Simulation summary

With DFT-PBEsol, we obtain for Cu2SnCl6 in R3 (remark: doubtful) a direction-averaged optical dielectric constant of 5.255 and a polarization-averaged long-wavelength refractive index of 2.292.
Calculations on Mg2GaBiO6 in R3 with DFT-HSE06 yield a min. optical phonon freq. at Γ (imag. as negative) of 181.5 1/cm.
With BLYP, we obtain for ScGeNO2 in Imma an electron band mass of 0.98 mₑ.
With PBEsol+DMFT, we obtain for Ti3Ga2 in R-3m a largest lasting magnetic moment of any d shell in the paramagnetic regime of 0.322 μB, a maximum instantaneous local moment of a d shell of 1.667 μB and a quasiparticle mass renormalization of 1.307.